First-principles data

rev-vdW-DF2 run on isolated Ru adatom on graphene under 1.5% biaxial tensile strain (remark: the same calculation in r2SCAN+rVV10 missed its lab check on metal adatoms) finished: adatom adsorption energy E_ads (gas-phase atom as zero, negative if bound) = -2.013 eV
r2SCAN+rVV10 run on isolated P adatom on Pt(111) (remark: not checked against measurements; the program warned about an electronic state) finished: adatom adsorption energy E_ads (gas-phase atom as zero, negative if bound) = -5.890 eV
DFT (PBEsol) run on a single Cu adatom on Al(111) under 3% of biaxial compression (remark: the same calculation in r2SCAN+rVV10 missed its lab check on metal adatoms) finished: adatom adsorption energy E_ads (gas-phase atom as zero, negative if bound) = -2.992 eV
r2SCAN+rVV10 run on single Mn adatom on 3% biaxially tensile-strained W(110) (remark: this method missed its lab check on metal adatoms; functionals disagree on its spin) finished: adatom adsorption energy E_ads (gas-phase atom as zero, negative if bound) = -3.610 eV
RPBE run on a single P adatom on Ru(0001) (remark: not checked against measurements) finished: adatom adsorption energy E_ads (gas-phase atom as zero, negative if bound) = -5.151 eV
r2SCAN+rVV10 run on isolated N adatom on Ir(100) (remark: not checked against measurements) finished: adatom adsorption energy E_ads (gas-phase atom as zero, negative if bound) = -5.081 eV
DFT (PBEsol) run on isolated Si adatom on Zn(0001) (remark: not checked against measurements) finished: adatom adsorption energy E_ads (gas-phase atom as zero, negative if bound) = -3.459 eV
r2SCAN+rVV10 run on a single O adatom on bare WC(0001), ending in W (remark: not checked against measurements) finished: adatom adsorption energy E_ads (gas-phase atom as zero, negative if bound) = -7.745 eV
r2SCAN+rVV10 run on isolated O adatom on Zr(0001) (remark: not checked against measurements; the slab's magnetism may be an artefact) finished: adatom adsorption energy E_ads (gas-phase atom as zero, negative if bound) = -9.037 eV
r2SCAN+rVV10 run on single Co adatom on 3% biaxially tensile-strained Au(111) (remark: this method missed its lab check on metal adatoms) finished: adatom adsorption energy E_ads (gas-phase atom as zero, negative if bound) = -3.307 eV
RPBE run on isolated Nb adatom on Pd(100) (remark: the same calculation in r2SCAN+rVV10 missed its lab check on metal adatoms; the adatom is metastable, as it's lower once it enters or rearranges the surface; the program warned about an electronic state; the slab's magnetism may be an artefact) finished: adatom adsorption energy E_ads (gas-phase atom as zero, negative if bound) = -6.679 eV
rev-vdW-DF2 run on one rhodium atom adsorbed on a 1T-phase ZrS2 monolayer (remark: the same calculation in r2SCAN+rVV10 missed its lab check on metal adatoms) finished: adatom adsorption energy E_ads (gas-phase atom as zero, negative if bound) = -4.978 eV
rev-vdW-DF2 run on adsorbed Y monomer on the clean (0001) surface of beta-Si3N4 (remark: the same calculation in r2SCAN+rVV10 missed its lab check on metal adatoms; the adatom is metastable, as it's lower once it enters or rearranges the surface; the surface is metastable, as it has a lower form) finished: adatom adsorption energy E_ads (gas-phase atom as zero, negative if bound) = -7.026 eV
r2SCAN+rVV10 run on Co/Pd(2 ML)/Mo(110) (single adatom, pseudomorphic film) (remark: this method missed its lab check on metal adatoms; probably depends on the cell's size; the added element's arrangement is assumed) finished: adatom adsorption energy E_ads (gas-phase atom as zero, negative if bound) = -4.029 eV
RPBE run on a single W adatom on Cu(111) with Ru in a quarter of its top layer (remark: the same calculation in r2SCAN+rVV10 missed its lab check on metal adatoms; the adatom is metastable, as it's lower once it enters or rearranges the surface; the slab's magnetism may be an artefact; the added element's arrangement is assumed) finished: adatom adsorption energy E_ads (gas-phase atom as zero, negative if bound) = -4.671 eV
RPBE run on a single Pb adatom on Nb(110) (remark: the same calculation in r2SCAN+rVV10 missed its lab check on metal adatoms) finished: adatom adsorption energy E_ads (gas-phase atom as zero, negative if bound) = -3.193 eV
rev-vdW-DF2 run on isolated Ni adatom on the clean p(2×2) buckled-dimer Si(100) surface (remark: the same calculation in r2SCAN+rVV10 missed its lab check on metal adatoms; the adatom is metastable, as it's lower once it enters or rearranges the surface; it lies within the top layers, so is no ordinary adatom; the program warned about an electronic state) finished: adatom adsorption energy E_ads (gas-phase atom as zero, negative if bound) = -4.193 eV
r2SCAN+rVV10 run on single Bi adatom on clean RuAl(110) (remark: this method missed its lab check on metal adatoms; the program warned about an electronic state; the slab's magnetism may be an artefact) finished: adatom adsorption energy E_ads (gas-phase atom as zero, negative if bound) = -3.869 eV
DFT (PBEsol) run on one nickel atom adsorbed on a 1T-phase PtS2 monolayer (remark: the same calculation in r2SCAN+rVV10 missed its lab check on metal adatoms) finished: adatom adsorption energy E_ads (gas-phase atom as zero, negative if bound) = -3.720 eV
rev-vdW-DF2 run on a single Mn adatom on bare InAs(110) (remark: the same calculation in r2SCAN+rVV10 missed its lab check on metal adatoms; the adatom is metastable, as it's lower once it enters or rearranges the surface) finished: adatom adsorption energy E_ads (gas-phase atom as zero, negative if bound) = -2.244 eV
DFT (PBEsol) run on isolated Au adatom on Re(0001) (remark: the same calculation in r2SCAN+rVV10 missed its lab check on metal adatoms) finished: adatom adsorption energy E_ads (gas-phase atom as zero, negative if bound) = -3.834 eV
RPBE run on isolated Ti adatom on Rh(110) (remark: the same calculation in r2SCAN+rVV10 missed its lab check on metal adatoms; the adatom is metastable, as it's lower once it enters or rearranges the surface) finished: adatom adsorption energy E_ads (gas-phase atom as zero, negative if bound) = -6.200 eV
rev-vdW-DF2 run on single Ag adatom on the hydroxylated (0001) surface of α-Al2O3, 15.3 bridging OH groups per square nanometre (remark: the same calculation in r2SCAN+rVV10 missed its lab check on metal adatoms) finished: adatom adsorption energy E_ads (gas-phase atom as zero, negative if bound) = -0.472 eV, adsorption energy from the free atom, in one structure with a surface group's bond to H opened = 0.698 eV
r2SCAN+rVV10 run on a single Ru adatom on two layers of pseudomorphic Ti on Ta(110) (remark: this method missed its lab check on metal adatoms; the added element's arrangement is assumed) finished: adatom adsorption energy E_ads (gas-phase atom as zero, negative if bound) = -6.774 eV
rev-vdW-DF2 run on a single Na adatom on monolayer 1T-SnS2 (remark: the same calculation in r2SCAN+rVV10 missed its lab check on metal adatoms) finished: adatom adsorption energy E_ads (gas-phase atom as zero, negative if bound) = -2.450 eV
HSE06+D3(BJ)//r2SCAN+rVV10 run on V adatom (single, isolated) on monolayer h-BN (remark: the same calculation in r2SCAN+rVV10 missed its lab check on metal adatoms) finished: adatom adsorption energy E_ads (gas-phase atom as zero, negative if bound) = -0.539 eV
rev-vdW-DF2 run on single Pd adatom on clean NiAl(110) (remark: the same calculation in r2SCAN+rVV10 missed its lab check on metal adatoms) finished: adatom adsorption energy E_ads (gas-phase atom as zero, negative if bound) = -3.886 eV